Simulation summary

1. interstitial hydrogen near the interface between amorphous Y2O3 and the underlying amorphous SiO2, located 5.6 Å inside the amorphous Y2O3 layer from interface 2, coordinated by 1 O + 1 Y at charge +1 and by 4 Y at charge -2: HSE06 hybrid DFT (remark: one site in one model; a metastable level; the H stays a proton, with its electrons on the stack's own atoms; this method missed its lab check; includes rebonding) charge transition level above the a-Y2O3 VBM for +1 → 0, at the fixed geometry of the initial charge state 5.19 eV, relaxation energy after the vertical transition from charge +1 to 0 1.34 eV, charge transition level above the a-Y2O3 VBM for 0 → +1, at the fixed geometry of the initial charge state 2.55 eV, relaxation energy after the vertical transition from charge 0 to +1 1.31 eV, mass-weighted distortion ΔQ (+1/0) 5.9 amu^½ Å